Computed values

At the MACE-MPA-0 (machine-learned potential) level, lutetium scandium oxide (No. 161) shows a Hill-averaged shear modulus G_H of 82.61 GPa, a Hill Young's modulus E_H of 211.8 GPa, a c11 of 299.6 GPa, a c12 of 138.6 GPa, a c13 of 95.49 GPa and a c33 of 224.6 GPa.